Rb$_4$Cl$_3$F in Cmmm, orthorhombic was studied in r2SCAN+rVV10, where its volume equals 31.7 Å³ per atom.